Calculated properties

compound & symmetry & method & result \\
\hline
AlCo & P6/mmm & HSE06 hybrid DFT & lowest optical phonon at the zone centre (negative if imaginary) 93.16 cm⁻¹ \\
Al3InPAsSb2 & Cm & r2SCAN meta-GGA & mean distance from In to its 4 nearest neighbours 2.707 Å; mean distance from Al to its 4 nearest neighbours 2.551 Å \\